Calculated properties

Calculations on the reaction [C5H7O2]* + WF6 → F* + [C5H7O2]WF5 at a full inhibitor layer of acetylacetone (enol) (bound by Hacac + NH2* → C5H7O2* + NH3; 3.4 per nm²) on non-crystalline Si3N4 with 4.3 surface NH2 and 4.3 surface NH per square nanometer (slab cell with a surface area of 1.16 nm²) with r²SCAN+rVV10 (remark: not checked against measurements; a higher saddle may lie on the way; an unconfirmed saddle; its edge-sharing tetrahedra may be unusually reactive; one patch of a glass that a learned potential made; the slab has a lower form) yield a transition-state energy relative to the separated reactants of 2.55 eV and an Ea from the adsorbed state of 2.88 eV.
Calculations on the reaction Si-O + HCl → Si-Cl + H-O of one molecule with one Si-O bond in Si27C18O45H54 model of porous organosilicate glass (SiCOH) with two methyls for every three silicon atoms (site selected for a low-energy activated complex, Si–O distance 1.64 Å, first shell of 3 O and 1 C for the attacked Si and 2 Si for the leaving O, Si–O–Si = 133°) with PBE0-D3(BJ) on r²SCAN+rVV10 geometries (remark: barely checked against measurements; the glass is a bond-switching model; probably about 0.2 eV too low, to judge by coupled cluster on molecules; a higher saddle may lie on the way) yield a saddle-point energy (isolated molecule + pristine glass taken as zero) of 0.85 eV and a transition-state energy above the molecule's lowest state beside the bond of 1.27 eV.
With PBE0-D3(BJ) on r²SCAN+rVV10 geometries, we obtain for the reaction Si-N + H2O → Si-OH + H-N of one molecule with one Si-N bond in Si2N2O with an amorphous structure (one representative bond, length 1.75 Å, reacting Si center with 1 O and 3 N neighbors, departing N with 3 Si at 87° and 134° relative to the bond) (remark: barely checked against measurements; a learned potential made the glass; probably about 0.2 eV too low, to judge by coupled cluster on molecules; the attacked bond doesn't fully break) a saddle-point energy (isolated molecule + pristine glass taken as zero) of 2.55 eV.
With rev-vdW-DF2//r²SCAN+rVV10, we obtain for the reaction HfCp(NMe2)3 → C11H22HfN3* + H* (by C-H scission; HfCp(NMe2)3 = (cyclopentadienyl)tris(dimethylamido)hafnium) at a full inhibitor layer of hexanethiol (bound by HexSH → C6H13S* + ½ H2; 6.1 per nm²) on clean W(110) surface (slab cell with a surface area of 1.48 nm²) (remark: not checked against measurements; from a constrained structure, not a true saddle; other bonds change too; the inhibitors move aside, over an unknown barrier) a transition-state energy relative to the separated reactants of 11.81 eV, an Ea from the adsorbed state of 12.14 eV and a change in transition-state energy on inhibition, inhibited minus uninhibited, most favourable site on each surface of 14.47 eV.
Calculations on the reaction [C4H9S]* + SiH2I2 → I* + [C4H9S]SiH2I* at a full inhibitor layer of butanethiol (bound by BuSH → C4H9S* + ½ H2; 5.6 per nm²), less one molecule per cell, on bare TiN(100) (1.78 nm² cell) with r²SCAN+rVV10 (remark: not checked against measurements; other bonds change too; the reference layer relaxed to a lower form) yield a transition-state energy relative to the separated reactants of 0.90 eV, an Ea from the adsorbed state of 1.31 eV and a reaction energy to the adsorbed products, relative to the separated reactants of 0.20 eV.
Calculations on the reaction Hf(NMe2)4 → Hf(NMe2)3* + NMe2* (Hf(NMe2)4 = tetrakis(dimethylamido)hafnium) at a full inhibitor layer of hexanethiol (bound by HexSH → C6H13S* + ½ H2; 6.1 per nm²) on clean Cu(111) surface (slab cell with a surface area of 1.48 nm²) with r²SCAN+rVV10 (remark: not checked against measurements; a surface atom is drawn up, over an unknown barrier; from a constrained structure, not a true saddle; its electronic state is in doubt) yield a transition-state energy relative to the separated reactants of 3.55 eV and an Ea from the adsorbed state of 4.03 eV.
With optB88-vdW//r²SCAN+rVV10, we obtain for the reaction SiCl4 → SiCl3* + Cl* on amorphous Al2O3 with 7.2 OH per nm² (1.11 nm² cell) (remark: r2SCAN+rVV10 missed its lab check on barriers; a higher saddle may lie on the way; one patch of a glass that a learned potential made; other bonds change too; the slab has a lower form) a transition-state energy relative to the separated reactants of -0.64 eV.
Calculations on the reaction O-[C4H12NSi]* + Hf(MeCp)2Me2 → O-Hf(MeCp)2Me* + [C4H12NSi]Me (Hf(MeCp)2Me2 = dimethylbis(methylcyclopentadienyl)hafnium) at a full inhibitor layer of bis(dimethylamino)dimethylsilane (bound by SiMe2(NMe2)2 + H* → SiC4H12N* + C2H7N; 2.1 per nm²), less one molecule per cell, on amorphous SiO2 surface bearing 4.1 OH groups per nm² (slab cell with a surface area of 1.45 nm²) with optB88-vdW//r²SCAN+rVV10 (remark: not checked against measurements; a higher saddle may lie on the way; from a constrained structure, not a true saddle; one patch of a glass that a learned potential made; the reference layer relaxed to a lower form; the slab has a lower form; the true top may be higher) yield a transition-state energy relative to the separated reactants of 1.65 eV and an Ea from the adsorbed state of 2.88 eV.
With rev-vdW-DF2//r²SCAN+rVV10, we obtain for the reaction MoCl5 → MoCl4* + Cl* at a full inhibitor layer of 3-hexyne (bound by hexyne → C6H9* + ½ H2; 3.0 per nm²) on clean Pt(111) surface (slab cell with a surface area of 1.67 nm²) (remark: not checked against measurements; a surface atom is drawn up, over an unknown barrier; an unconfirmed saddle) a transition-state energy relative to the separated reactants of 0.93 eV and a change in transition-state energy on inhibition, inhibited minus uninhibited, most favourable site on each surface of 3.28 eV.
With ωB97M-V//r²SCAN+rVV10, we obtain for the reaction O-[C8H11O2Si]* + Hf(NMe2)4 → O-Hf(NMe2)3* + [C8H11O2Si]NMe2* (Hf(NMe2)4 = tetrakis(dimethylamido)hafnium) at a full inhibitor layer of trimethoxy(phenyl)silane (bound by SiPh(OMe)3 + H* → SiC8H11O2* + CH4O; 2.5 per nm²) on amorphous HfO2 surface bearing 6.7 OH groups per nm² (slab cell with a surface area of 1.19 nm²) (remark: not checked against measurements; from a constrained structure, not a true saddle; one patch of a glass that a learned potential made) a transition-state energy relative to the separated reactants of 3.05 eV and an Ea from the adsorbed state of 4.03 eV.
Calculations on the reaction B-O + HF → B-F + H-O of one molecule with one B-O bond in BSG (Si30B8O72, B:Si = 4:15) (on average for 3 bonds taken as representative) with PBE0-D3(BJ) on r²SCAN+rVV10 geometries (remark: barely checked against measurements; the glass is a bond-switching model; probably about 0.2 eV too low, to judge by coupled cluster on molecules; at some sites the attacked bond doesn't fully break) yield a saddle-point energy (isolated molecule + pristine glass taken as zero) of 0.79 eV and a transition-state energy above the molecule's lowest state beside the bond of 1.13 eV.
Calculations on the reaction O-H* + MoCl5 → O-MoCl4* + HCl on hydroxylated monoclinic ZrO2(-111), with 4.5 bridging OH per nm² (1.33 nm² cell) with HSE06-D3(BJ)//r²SCAN+rVV10 (remark: r2SCAN+rVV10 missed its lab check on barriers; a lower path may exist) yield a transition-state energy relative to the separated reactants of -2.44 eV.
With r²SCAN on r²SCAN+rVV10 geometries, we obtain for the reaction Si-C + HF → Si-F + H-C of one molecule with one Si-C bond in hydrogenated a-SiC containing 42 atom % H (Si40C44H60 supercell) (single 1.9 Å bond chosen for low ETS, 4 C around the attacked Si and 4 Si around the leaving C, whose other bonds make 84°, 104° and 136° with this one) (remark: barely checked against measurements; the glass is a bond-switching model; probably about 0.2 eV too low, to judge by coupled cluster on molecules) a saddle-point energy (isolated molecule + pristine glass taken as zero) of 0.70 eV and a transition-state energy above the molecule's lowest state beside the bond of 1.04 eV.
Calculations on the reaction PH3(g) → PH2* + H* (dissociative adsorption) at the two atoms of one dimer (bare Ge and bare Ge) on Si0.5Ge0.5 (001) 2x1, clean, fully strained to Si, in-plane strain −2.0% (lateral cell area of 2.36 nm²) with r²SCAN+rVV10 (remark: this method missed its lab check on barriers; one random arrangement of the alloy) yield a transition-state energy relative to the separated reactants of -0.13 eV and a ΔE‡_rev of 1.42 eV.
With r²SCAN+rVV10, we obtain for the reaction [C6H17N2Si]* + HfCp(OMe)3 → OMe* + [C6H17N2Si]Hf(C5H5)(OMe)2* (HfCp(OMe)3 = (cyclopentadienyl)trimethoxohafnium) at a full inhibitor layer of bis(dimethylamino)dimethylsilane (bound by SiMe2(NMe2)2 → SiC6H17N2* + ½ H2; 1.9 per nm²) on clean Ru(0001) surface (slab cell with a surface area of 1.57 nm²) (remark: not checked against measurements; from a constrained structure, not a true saddle) a transition-state energy relative to the separated reactants of 1.83 eV and an Ea from the adsorbed state of 2.61 eV.
With rev-vdW-DF2//r²SCAN+rVV10, we obtain for the reaction Si-H* + RuO4 → Si-(RuO4·H)* on Si(100)-(2×1), with one H on each dimer atom (1.18 nm² cell) (remark: r2SCAN+rVV10 missed its lab check on barriers; a lower path may exist) a transition-state energy relative to the separated reactants of -0.26 eV.
With r²SCAN+rVV10, we obtain for the reaction O-H* + MoO2Cl2 → O-MoO2Cl* + HCl at a full inhibitor layer of butanethiol (bound by BuSH + OH* → C4H9S* + H2O; 4.1 per nm²), less one molecule per cell, on amorphous MoO3 slab with a surface OH density of 4.1 per nm², modeling the native oxide on molybdenum (slab cell with a surface area of 1.46 nm²) (remark: not checked against measurements; one patch of a glass that a learned potential made) a transition-state energy relative to the separated reactants of -0.16 eV, an Ea from the adsorbed state of 0.85 eV, a change in transition-state energy on inhibition, inhibited minus uninhibited, most favourable site on each surface of -0.18 eV, a reaction energy to the adsorbed products, relative to the separated reactants of -0.16 eV and a ΔEr for non-interacting reactants going to non-interacting products of 0.16 eV.
Calculations on the reaction O-H* + HfCl4 → O-HfCl3* + HCl at a full inhibitor layer of bis(dimethylamino)dimethylsilane (bound by SiMe2(NMe2)2 + H* → SiC4H12N* + C2H7N; 3.1 per nm²) on amorphous Ta2O5 surface bearing 4.7 OH groups per nm² (slab cell with a surface area of 1.27 nm²) with ωB97M-V//r²SCAN+rVV10 (remark: not checked against measurements; an unconfirmed saddle; one patch of a glass that a learned potential made; the slab has a lower form) yield a transition-state energy relative to the separated reactants of 0.59 eV, an Ea from the adsorbed state of 1.07 eV and a change in transition-state energy on inhibition, inhibited minus uninhibited, most favourable site on each surface of 1.96 eV.
Calculations on the reaction TaCl5 → TaCl4* + Cl* at a full inhibitor layer of butanethiol (bound by BuSH → C4H9S* + ½ H2; 5.9 per nm²), less one molecule per cell, on clean Mo(110) surface (slab cell with a surface area of 1.54 nm²) with rev-vdW-DF2//r²SCAN+rVV10 (remark: not checked against measurements; the top may be a constrained point on the way into the layer) yield a transition-state energy relative to the separated reactants of 0.14 eV.
With r²SCAN+rVV10, we obtain for the etch step (*Ge)2GeCl2 + Cl(g) → (*Ge)GeCl3 + *Ge• (Cl• breaking the Ge-Ge back bond; once the site has reacted with 1 Cl2) on Cl-terminated Ge(100)-(2×1), one Cl per dimer atom (A = 1.28 nm² per surface cell) (remark: this method missed its lab check on barriers; includes the strain of a crowded layer; semilocal DFT tends to lower or remove radicals' barriers; the path was followed in a higher electronic state; without the halogen atom's spin-orbit coupling) a transition-state energy relative to the separated reactants of -0.24 eV.